First-principles data

[DD-RSH-CAM] indium gallium zinc oxide (ZnInGaO4) in R3m, substitutional Ir impurity at the Ga site: lowest stable charge state q = -1 e
[transition-state theory on r2SCAN+rVV10] one Ar atom on free-standing graphene with a six-atom hole (one ring) whose 6 rim atoms each carry one H (remark: not checked against measurements; rough, by a factor of ten or more; no tunnelling): log10(rate/s⁻¹) for single-pore barrier crossing from the gas (p = 1 bar, T = 25 °C) = -31.3, log10 of the permeation rate prefactor (s⁻¹ per pore, from the gas phase at 1 bar, 25 °C) = 5.6, log10(rate/s⁻¹) for single-pore barrier crossing from the gas (p = 1 bar, T = 400 °C) = -10.5, log10 of the permeation rate prefactor (s⁻¹ per pore, from the gas phase at 1 bar, 400 °C) = 5.8
[LC-ωPBE-D3(BJ)/SMD//B3LYP-D4] Si–Si bond-breaking reaction between NH3 and the silicon model molecule SiH3-SiH3 in H2O solution, 3 further explicit waters, etchant at 1 mol/L, direct path with no adduct (remark: this method missed its lab check; the change with temperature is unreliable): lg(k/s⁻¹) per bond from Eyring theory at 80 °C and c(etchant) = 1 mol/L = -11.2
[r2SCAN on r2SCAN+rVV10 geometries] clean (010)-oriented NiSi surface (Pnma convention, b shorter than a and c), surface Si atom (bonded to 4 Ni and Si, and to C of the adsorbate; level with the adsorbate-free surface's top heavy atom; one of 3 alike) beside intact adsorbed benzene, coverage 0.89 per nm² (remark: the thin slab distorts; the surface is metastable, as it has a lower form): Bader charge on Si in the ground state = 0.65 e, final-state Bader charge of Si, including the core-hole charge = -0.20 e, spread of initial-state Si 2p3/2 binding-energy shifts over like sites (maximum minus minimum) = 0.24 eV
[r2SCAN+rVV10] clean α-Al2O3(0001) surface, surface O atom (bonded to 4 Al; level with the adsorbate-free surface's top heavy atom) beside reacted SiI4 (split into I3Si (on Al and O) and I (on Al)), coverage 0.73 per nm² (remark: other products may be lower): distance from O to its nearest bonded Al neighbour = 1.77 Å, largest bond length d(O–Al) = 2.12 Å
[RPBE//rev-vdW-DF2] surface-bound SiCl4 on silicon-terminated TaSi2(10-12) (remark: the same calculation in rev-vdW-DF2 missed its lab check): binding energy to the surface (negative if bound) = 0.22 eV, E_form (ref. HCl(g), SiH4(g), H2(g)) = -2.53 eV
[r2SCAN+rVV10 on rescaled rev-vdW-DF2 geometries] Hf in place of one Ru atom 3.0 Å below the Ru(10-10) surface (remark: the same calculation in rev-vdW-DF2 missed its lab check on pure metals): E_f(Hf_Ru) with respect to solid Hf and Ru = -1.05 eV, seg. energy (ref. like site at depth 4.6 Å, negative favors this site) = -0.26 eV
[HISS] quartz (silicon dioxide) in P3221, interstitial Ir atom, net spin 1 μB at charge 0 and 0 μB at charge -1 (remark: this method missed its lab check): (0/1-) defect level above the top of the valence band = 6.23 eV, (0/1-) defect level below the bottom of the conduction band = 2.74 eV
[PBEsol + spin-orbit coupling + Landauer transport] Ir2Si-terminated MnP-type IrSi(101) / 7.3 Cl atoms per nm² / Ir2Si-terminated MnP-type IrSi(101) junction, listed from the bottom up, close-packed rows parallel, the two leads twinned (remark: the same calculation in r2SCAN missed its lab check on sharp joins of pure metals; an idealized interface; may not be converged): specific resistance = 9.39 fΩ m², mean electron reflectance = 70.1 %, areal Landauer conductance = 0.07460 ×10¹⁵ S/m²
[r2SCAN+rVV10] amorphous SiCN:H dielectric whose H atomic fraction is 39% (represented by Si36N22C28H54), reaction Si-N + CH3OH → Si-OCH3 + H-N of one molecule with one Si-N bond, at one 1.75 Å bond picked for a low transition state, with the attacked Si bonded to 1 H and 3 N, and the leaving N to 3 Si at angles of 113° and 122° to the bond, with the molecule beside it, before it reacts (remark: the glass is a bond-switching model): interatomic distance from the attacked Si center to the leaving-group N = 1.75 Å, Si–O distance (attacked atom to the molecule's O) = 5.36 Å, separation of the migrating hydrogen from the molecule-derived oxygen = 0.97 Å, distance between the leaving N and the transferred H = 5.90 Å
[HSE06 on r2SCAN geometries] silicon carbide (SiC) in P63mc, B on C's site at the Si core of the basal 30° Shockley partial, 4H polytype, Burgers vector 1/3⟨1-100⟩, line along ⟨11-20⟩, glide plane (0001), core structure: glide set, with its core atoms paired along the line, one defect per 12.3 Å of line (remark: the same calculation in r2SCAN missed its lab check in Si): dislocation binding energy of the defect with charge -1, positive if attractive = 0.54 eV, dislocation binding energy of the defect with charge +1, positive if attractive = 2.59 eV
[HSE06//r2SCAN+rVV10] mono-H-terminated Si(100)-(2×1) (one H bonded to each dimer atom) following adsorption of 1.7 HF per nm², 1.18 nm² cell (remark: a rebuilt layer, which a real surface needn't reach; r2SCAN+rVV10 missed its lab check on level shifts): vacuum level offset between the modified and unmodified surfaces (modified minus unmodified), referenced to the bulk-like region of the slab = 0.24 eV
[DFT-HSE06] polar orthorhombic hafnia in Pca21, substitutional F impurity at the O site, charge 0, spin 1/2, on the O site with 3 Hf at a mean 2.10 Å, about C1 symmetry, nucleus: Hf with 7 O at 2.07 to 2.19 Å, 3.3 Å from the atom with the most spin (remark: hardly checked against measurements for such a metal; this charge is never the stable one; the electron may be partly the host's own; the orbital term is left out, and may be large; the isotropic part lacks core polarization): smallest-magnitude principal value of the ¹⁷⁷Hf hyperfine tensor = -5.74 MHz, ¹⁷⁷Hf HFC principal value A_ii (second largest in magnitude) = -11.7 MHz, ¹⁷⁷Hf principal hyperfine coupling constant (largest in magnitude) = -12.7 MHz
[DFT-r2SCAN] ferroelectric LiTaO3 in R3c, B on Li's site: number of singly occupied orbitals in the +2 charge state = 0.0, number of singly occupied orbitals in the +1 charge state = 1, number of singly occupied orbitals in the 0 charge state = 0.0
[DFT-r2SCAN] Ta at the Σ19 (116)[1-10] symmetric tilt grain boundary in bcc Mo, substituting for Mo 2.6 Å from the boundary plane, one solute atom per 0.61 nm² (remark: this method missed its lab check): E_seg relative to a substitutional site in bulk Mo (negative if bound) = 0.13 eV
[LAK] O interstitial in an Pt(111)/amorphous ZrO2/Pt(111) stack, 3.7 Å inside the electrode from interface 1, 9.9×10¹³ per cm² (remark: one site in one model; run without spin): QTAIM atomic charge of O = -0.87 e